{"formula": "ordered Zr₀.₇₅Ti₀.₂₅N", "sg": "I4/mmm", "case": "(100) slab, 9.0 Å slab", "xc": "r²SCAN+SOC", "γ_surf [J/m²]": 1.54}
{"formula": "ordered BeSe₀.₅Te₀.₅", "sg": "P4̄m2", "case": "neutral beryllium self-interstitial (Beᵢ), 32-site supercell, all Δμ = 0 relative to the elemental phases", "xc": "MS1", "remark": "doubtful: it includes the strain energy of another functional's geometry", "formation enthalpy [eV]": 4.47}
{"formula": "Rb₂NaMnO₄", "sg": "P2₁/m", "xc": "DFT (PBEsol)", "largest local magnetic moment (spin contribution) [Bohr magnetons]": 1.444}
{"formula": "HfSnS2Te2", "sg": "P-3m1", "case": "neutral Sn vacancy, 24-atom cell", "xc": "rVV10", "avg. 1NN radial relaxation around the defect (+ outward, − inward) [Å]": -0.291, "largest displacement of a host atom [Å]": 1.654}
{"formula": "CsGdS2", "sg": "R-3m", "case": "neutral Gd vacancy, 28-atom cell, from the pure elements", "xc": "DFT (PBEsol)", "formation enthalpy [eV]": 9.71}
{"formula": "CsH₅P₂O₈", "sg": "P1̄", "case": "neutral oxygen vacancy (V_O) (site 7 of 8), 32-site supercell, all Δμ = 0 relative to the elemental phases", "xc": "DFT (PBEsol)", "formation enthalpy [eV]": 3.72}
{"formula": "BeZnI₄", "sg": "I222", "case": "copper-for-zinc substitution (Cu_Zn), on 1 of 8 sublattice sites", "xc": "DD-RSH-CAM", "calculated E_LUMO − E_HOMO [eV]": 4.756, "total spin moment per cell [Bohr magnetons]": 1, "largest local magnetic moment (spin contribution) [Bohr magnetons]": 0.838}
{"formula": "YPd₆Sb₄", "sg": "P6̄m2", "case": "neutral antimony vacancy (V_Sb) (6-fold site), 33-site supercell, all Δμ = 0 relative to the elemental phases", "xc": "r²SCAN+D3(BJ)", "remark": "doubtful: it includes the strain energy of another functional's geometry", "formation enthalpy [eV]": 1.57}
{"formula": "BaPbOsO₆", "sg": "P312", "case": "neutral lead self-interstitial (Pbᵢ), cell size N_atoms = 27", "xc": "HSE06 hybrid DFT", "largest displacement of a host atom [Å]": 0.775}
{"formula": "Zr₂TaC₂N", "sg": "P3m1", "xc": "SevenNet-0 (machine-learned potential)", "G_H [GPa]": 118.8, "polycrystalline Young's modulus (Hill) [GPa]": 309.9, "elastic stiffness constant C11 [GPa]": 406.6, "elastic stiffness constant C12 [GPa]": 174.3, "elastic stiffness constant C13 [GPa]": 199.4, "elastic stiffness constant C33 [GPa]": 409.6}
{"formula": "Lu₂TiO₅", "sg": "Cmcm", "case": "(001) slab, 15.4 Å slab", "xc": "vdW-DF", "calculated energy band gap [eV]": 3.18}
{"formula": "VCr₄Al", "sg": "F4̄3m", "case": "iron-for-chromium substitution (Fe_Cr), on 1 of 16 sublattice sites", "xc": "BEEF-vdW", "substitution energy E_sub [eV]": -0.11}
{"formula": "Nb5C2", "sg": "C2/c", "case": "(110) surface, 10.0 Å film", "xc": "r2SCAN meta-GGA", "average nearest-neighbor distance ⟨d_NN⟩ [Å]": 2.137, "slab thickness between the outermost nuclei [Å]": 9.036, "shortest interatomic distance d_min [Å]": 2.058}
{"formula": "L12 TiCo₃", "sg": "Pm3̄m", "case": "bismuth-for-titanium substitution (Bi_Ti), on 1 of 8 sublattice sites", "xc": "DFT (PBEsol)", "density of states within about 0.4 eV of the Fermi energy [states/eV per atom]": 1.268, "spin polarization near E_F [%]": -43.91, "largest local magnetic moment (spin contribution) [Bohr magnetons]": 0.989}
{"formula": "NaGeCl₃", "sg": "R3c", "case": "neutral germanium vacancy (V_Ge), cell size N_atoms = 30", "xc": "r2SCAN meta-GGA", "calculated widest gap in the density of states around E_F [eV]": 2.436, "calculated E_LUMO − E_HOMO [eV]": 1.798}
{"formula": "ordered Hf₀.₅Ti₀.₅Ge₂", "sg": "Amm2", "case": "(010) slab, 3.7 Å slab", "xc": "DFT (PBEsol)", "density of states within about 0.2 eV of the Fermi energy [states/eV per atom]": 0.913}